1. ZrPdAl2 (space group Cmcm): HSE06 (remark: doubtful: it includes the strain energy of another functional's geometry) heat of formation -0.85 eV per atom
2. In3AlAs2Bi2 (space group Fmm2, #42): r2SCAN volume 31.6 Å3/atom